Task: estimate the HISS result for a (11-20) slab of SnPd4Sc2Mg [R-3m, rhombohedral] (9.1 Å film).
Answer: DOS within ~0.2 eV of EF 0.353 states/eV per atom

Q: What does HSE06 give for substitutional yttrium on the vanadium site (Y_V) (site 1 of 3) in V5Ba5O14 [P-3m1, trigonal] (1 in 5)?
A: The net magnetic moment of the simulation cell (spin only) is 5 μB and the highest spin moment of any atom is 1.924 μB.

Task: estimate the r²SCAN result for substitutional chromium on the manganese site (Cr_Mn) in MnScGe [P4/nmm, tetragonal] (1 in 8).
Answer: DOS within ~0.4 eV of EF 0.576 states/eV per atom, spin polarization P close to the Fermi level -9.80 %, net magnetic moment of the simulation cell (spin only) 30.47 μB and highest spin moment of any atom 3.902 μB

Q: What does r²SCAN give for substitutional zinc on the silver site (Zn_Ag) in AgCr2S4 [I41/amd, tetragonal] (1 in 4)?
A: The energy of substitution is -1.9 eV.

Task: estimate the LDA result for Nb3WRh4Ni8 [I4/mmm] (remark: doubtful: it includes the strain energy of another functional's geometry).
Answer: E_f -0.3 eV atom⁻¹

Q: What does optB88-vdW give for a (1 0 0) slab of Ti4N5 [I4/m, tetragonal] (13.2 Å film)?
A: The vacuum work function is 3.5 eV.

Q: What does HSE06 give for a (1 0 0) slab of GaZn2La3 [Cmmm, orthorhombic] (10.5 Å film)?
A: The DOS within ~0.2 eV of EF is 0.580 states/eV per atom.

Q: What does r²SCAN give for ordered HfVSi0.5Ge0.5 [Cmcm, orthorhombic]?
A: The E_f is -0.7 eV atom⁻¹.

Task: estimate the r²SCAN result for a (1 0 0) slab of MgCaP [I4/mmm, tetragonal] (6.1 Å film).
Answer: vacuum work function 3.4 eV

Q: What does r2SCAN+rVV10 give for Sr3SiO5 [P4/ncc, tetragonal]?
A: The calculated maximum gap around the Fermi energy is 4.681 eV and the calculated gap between the highest occupied and lowest unoccupied levels is 4.681 eV.

Q: What does HSEsol give for substitutional germanium on the tin site (Ge_Sn) (next to 5 Se and 1 Te) in ordered SnSe1.5Te0.5 [Pm, monoclinic] (1 in 8)?
A: The calculated maximum gap around the Fermi energy is 0.209 eV and the calculated gap between the highest occupied and lowest unoccupied levels is 0.209 eV.

Q: What does PBEsol give for PtUGe [Imm2, orthorhombic]?
A: The E_f is -0.6 eV atom⁻¹.

Q: What does PBE0 give for Ag2LiFrS2 [C2/m, monoclinic]?
A: The absorption edge at α = 10 μm⁻¹ is 4.363 eV, the optical reflectivity at a wavelength of 589 nm is 10.41 %, the refractive index n (λ = 589 nm) is 1.953, the imaginary refractive index (589 nm) is 0.000, the refractive index n (λ = 193 nm) is 2.023 and the imaginary refractive index (193 nm) is 1.599.

Q: What does HSE06 give for the neutral hydrogen vacancy (V_H) in SnAlBaH [P3m1, trigonal] (36-atom cell)?
A: The calculated gap between the highest occupied and lowest unoccupied levels is 0.000 eV.

Q: What does WC give for the neutral aluminum vacancy (V_Al) (site 4 of 6) in ordered AlAs0.375Sb0.625 [Pm, monoclinic] (64-atom cell) (remark: doubtful)?
A: The net magnetic moment of the simulation cell (spin only) is 0.303 μB and the highest spin moment of any atom is 0.069 μB.

Q: What does HLE16 give for the neutral manganese vacancy (V_Mn) in MnCsF4 [P4/n, tetragonal] (24-atom cell) (remark: doubtful: the moment doesn't fit the electron count, so bands are partly filled on this k-mesh)?
A: The net magnetic moment of the simulation cell (spin only) is 11.24 μB and the highest spin moment of any atom is 4.063 μB.

Q: What does optB88-vdW give for a neutral Al-on-Co antisite in IrCo2Al3 [P4/mmm] (24-atom cell)?
A: The DOS within ~0.4 eV of EF is 0.396 states/eV per atom, the spin polarization P close to the Fermi level is 6.72 %, the net magnetic moment of the simulation cell (spin only) is 1.501 μB and the highest spin moment of any atom is 0.376 μB.

Task: estimate the LDA result for a (1 0 0) slab of AgSO4 [I-4, tetragonal] (5.9 Å film).
Answer: DOS within ~0.2 eV of EF 0.639 states/eV per atom

Task: estimate the r²SCAN result for Sc2Te3 [R-3c, rhombohedral].
Answer: B0 52 GPa

Q: What does TASK give for a (0 0 1) slab of alpha-CV2 (7.5 Å film)?
A: The vacuum work function is 2.6 eV.

Task: estimate the HSE06 result for substitutional carbon on the nitrogen site (C_N) (site 2 of 4) in ordered Sc0.625Al0.375N [P2/m, monoclinic] (1 in 16) (remark: doubtful: it includes the strain energy of another functional's geometry).
Answer: energy of substitution 4.6 eV

Q: What does r²SCAN give for a neutral Fe vacancy in Ta4FeP [P4/mcc] (24-atom cell)?
A: The avg. 1NN radial relaxation around the defect (+ outward, − inward) is -0.024 angstrom and the max. displacement of host atoms is 0.070 angstrom.

Task: estimate the PBEsol result for AlCrMnO4 spinel [Imma, orthorhombic].
Answer: highest spin moment of any atom 3.969 μB

Q: What does HSE06 give for the (11-20) surface of GaAl3PSb3 [R3m] (4.2 Å film)?
A: The calculated bandgap is 2.2 eV.